Computed values

- the transition state of the gas-phase oxidative addition Rh(acac)(cod) + N2H4 → Rh(acac)(NH2)2(cod), singlet path; acac: acetylacetonate, cod: 1,5-cyclooctadiene: ωB97X-D3(BJ) (remark: spin-contaminated) nitrogen–nitrogen separation in the breaking bond 2.07 Å, MBO(N–N) for the bond being broken 0.56, Rh-N bond distance, shorter forming bond 1.96 Å, TS Mayer bond order, shorter forming Rh–N bond 0.72, Rh-N distance of the longer forming bond 2.18 Å, Rh-N MBO at the longer forming bond 0.60
- intermediate of the gas-phase oxidative addition Ru(acac)2(CO) + N2H4 → Ru(acac)2(NH2)2(CO), singlet, with both the old and the new bonds; acac: acetylacetonate: ωB97X-D3(BJ) N···N separation for the bond broken by the reaction 1.43 Å, Mayer bond order of the N-N bond cleaved in the reaction 1.04, internuclear distance R(Ru–N) for the shorter bond formed on going from reactants to products 2.09 Å, Mayer BO of the shorter Ru-N bond created by the reaction 0.50, Ru-N distance, longer of the reaction's new bonds 2.10 Å, ruthenium–nitrogen Mayer bond order for the longer bond formed during the reaction 0.52